{"compound": "anatase (TiO₂)_8 containing 1 substitutional Sn at Ti positions", "system": "(101) film, 0% epitaxial strain, P-42m structure", "method": "LDA", "remark": "not checked against measurements", "E(strained) − E(stress-free) [meV per formula unit]": 0.0, "average biaxial stress (+ tensile, − compressive) [GPa]": 0.0}
{"compound": "perovskite SrTiO3", "system": "(111) film at 0% biaxial strain, space group R3c", "method": "r²SCAN+rVV10", "remark": "not checked against measurements; its symmetry isn't settled", "E(strained) − E(stress-free) [meV per formula unit]": 0.1, "average biaxial stress (+ tensile, − compressive) [GPa]": -0.1}
{"compound": "Zr-substituted perovskite SrTiO₃ (1 Zr on Ti sites per 4 formula units)", "system": "pseudomorphic (001) layer, equibiaxial strain 0%, crystal symmetry P1", "method": "LDA", "remark": "not checked against measurements; for one orientation of the dopants; its symmetry isn't settled", "E(strained) − E(stress-free) [meV per formula unit]": 3.1, "average biaxial stress (+ tensile, − compressive) [GPa]": 1.2}
{"compound": "KNbO₃ perovskite", "system": "(001) film at +1% biaxial strain, space group Amm2", "method": "r²SCAN+rVV10", "remark": "not checked against measurements", "E(strained) − E(stress-free) [meV per formula unit]": 3.3, "average biaxial stress (+ tensile, − compressive) [GPa]": 1.0}